First-principles data

formula  symmetry  theory  remark  E$_{f}$ [eV/atom]
Hf$_{3}$ZrC$_{2}$N$_{2}$  P$\bar{6}$m2, No. 187  HSE06  -  -1.29
Hf2Ru  P-3m1  optB88-vdW  -  -0.35
ScGeNO$_{2}$  Imma, No. 74  PBEsol  -  -1.80
RbNaBr$_{2}$  R$\bar{3}$m, No. 166  RPA@r2SCAN  -  -1.99
NiRhAl$_{2}$  P3m1, No. 156  rSCAN  -  -0.29
Zr$_{3}$TiPb$_{2}$O$_{4}$  Amm2, No. 38  r²SCAN  -  -2.22
MgHgZn$_{2}$Te$_{4}$  R3m, No. 160  r2SCAN-L  doubtful: it includes the strain energy of another functional's geometry  -0.53
SrPbHf$_{2}$O$_{6}$  Imm2, No. 44  SevenNet-0+D3(BJ) (machine-learned potential)  -  -3.10
BaCa2La  P4/mmm  PBEsol  -  0.09
MgCdZn$_{2}$Se$_{4}$  I$\bar{4}$2m, No. 121  r²SCAN  -  -0.97
Ag$_{4}$Al  Immm, No. 71  PBEsol  -  -0.06
AgInI$_{4}$  I$\bar{4}$, No. 82  PBEsol+D3  -  -0.79